## Al5 Co4 Cu1 [#166], (0001)-plane biaxial strain: +3%
TPSS results
DOS within ~0.2 eV of E_F: 0.606 states/eV per atom

## Cl6 Cu1 In1 Ti1 [#149]
PBEsol+DMFT results
remark: doubtful: the run may have ended in a false, metastable or unconverged electronic or spin state
calculated bandgap: 0.00 eV

## Al4 As1 B2 N4 P1 [#8], lattice parameters set to Ga₄B₂N₄AsP values
DFT-HSE06 results
electron effective mass m*: 0.32 m0

## rock-salt VC [Fm-3m]
DFT-PBEsol results
E_form: -0.51 eV atom⁻¹
measured: formation enthalpy = -105.1 kJ/mol (B1, 298 K)

## Cd4 Hg1 Mg1 Se4 Te2 [#25], under 3 GPa
DFT-PBEsol results
average volume per atom: 28.3 Å^3/atom

## Gd3 O7 Ru1 [#63], (010)-plane biaxial strain: -1.5%
DFT-PBEsol results
maximum distance from O to its first-shell neighbors: 2.292 Å
perpendicular strain ε_⊥ along the (010) normal: 1.442 %

## B2 In1 N3 [#176]
r2SCAN+rVV10 results
calculated direct band gap: 2.471 eV

## Ga2 Hf7 O6 [#12]
DFT-r2SCAN results
remark: doubtful: two programs disagree under PBEsol
E_form: -2.36 eV atom⁻¹

## C₁₆H₂₀S₂ [#2], under 2 GPa
rVV10 results
lowest zone-center optical phonon frequency (negative if imaginary): 60.52 cm-1

## chalcopyrite CdGeP₂, (001)-plane biaxial strain: +1.5%
GLLB-SC results
calculated direct band gap: 1.428 eV
measured: unstrained CdGeP2 (I-42d): band gap = 1.8 eV

## As1 La1 Pd6 [#123]
SCAN results
calculated bandgap: 0.00 eV

## Ge1 Ni4 Si3 Zr3 [#44], -3% biaxial strain parallel to (001), zero out-of-plane strain
v2-sregTM results
DOS within ~0.4 eV of E_F: 0.381 states/eV per atom

## Np1 O5 S1, freestanding sheet
DFT-PBEsol results
net magnetization: 0.14 μ_B/atom

## As2 Na2 Th1 [#164]
r2SCAN+SOC results
electron effective mass m*: 0.64 m0

## Ag1 Cu3 Te4 Ti1 [#23], (001)-plane biaxial strain: -2.4%
DFT-r2SCAN results
remark: doubtful
hole effective mass m_h* harmonically averaged over directions: 0.805 m0

## As2 Au2 Ba1 Mg1 [#164]
PET-OMat-S (machine-learned potential) results
remark: without LO-TO splitting
highest-frequency Γ mode without LO–TO splitting: 197 cm-1

## Al1 As1 In1 P1 [#156]
r2SCAN+D3(BJ) results
average volume per atom: 23.9 Å^3/atom

## Co2 Mn2 Y1 [#139], +1% biaxial strain parallel to (110), zero out-of-plane strain
DFT-r2SCAN results
remark: doubtful
mean NN distance: 2.448 Å
shortest Y nearest-neighbour distance: 2.973 Å
maximum distance from Y to its first-shell neighbors: 3.231 Å

## Hg1 Mn1 Se1 Te1 [#115]
DFT-PBEsol results
remark: not the ground state
DOS within ~0.2 eV of E_F: 0.156 states/eV per atom
spin polarization ratio near the Fermi energy: 3.02 %
largest local spin magnetic moment μ_spin: 4.247 Bohr magnetons

## B2 SnTe
HSEsol results
DOS within ~0.2 eV of E_F: 0.586 states/eV per atom
mean Fermi velocity ⟨v_F⟩: 9.071 10⁵ m/s

## Li1 Sb1 Se2 [#166]
DFT-PBEsol results
average volume per atom: 22.4 Å^3/atom

## F6 Ga1 K1 Ni1 [#149], spin spiral with a rotation angle of 120°
HSEsol results
net magnetization: 0.00 μ_B/atom

## Al2 As7 Ga4 In1 [#160]
SevenNet-0 (machine-learned potential) results
bulk modulus K: 57 GPa

## C1 Cr1 Ta1 Zr1 [#187]
BEEF-vdW results
DOS within ~0.2 eV of E_F: 1.071 states/eV per atom
spin polarization ratio near the Fermi energy: -0.91 %
largest local spin magnetic moment μ_spin: 0.828 Bohr magnetons